Calculations on a pair made of boron at the carbon position and interstitial hydrogen (B_C–H_i) in 4H-silicon carbide [No. 186] (4H polytype, charge -1, spin 1/2, on the quasi-cubic site of C, about Cs symmetry, nucleus: C with 4 Si at 1.87 to 1.89 Å, 3.4 Å from the atom with the most spin, mean of 2 alike) with HSE (remark: this charge is never the stable one) yield an isotropic ¹³C hyperfine coupling a of 34.9 MHz, an axial ¹³C hyperfine coupling b (A∥ = a + 2b) of 0.40 MHz, a net spin on the atom (in its Voronoi cell) of 0.008 electrons, a net s spin on the atom (in its PAW sphere) of 0.004 electrons and a net p spin on the atom (in its PAW sphere) of 0.002 electrons.
Calculations on a pair made of a lattice vacancy and interstitial hydrogen (v_C–H_i) in cubic diamond (carbon) (charge -2, spin 1/2, about Cs symmetry, nucleus: C with 1 H at 1.10 Å and 3 C at 1.51 to 1.52 Å, 2.71 Å from the atom with the most spin) with HSE yield an isotropic ¹³C hyperfine coupling a of -8.32 MHz, an axial ¹³C hyperfine coupling b (A∥ = a + 2b) of -0.61 MHz, a net spin on the atom (in its Voronoi cell) of -0.001 electrons, a net s spin on the atom (in its PAW sphere) of -0.001 electrons and a net p spin on the atom (in its PAW sphere) of -0.002 electrons.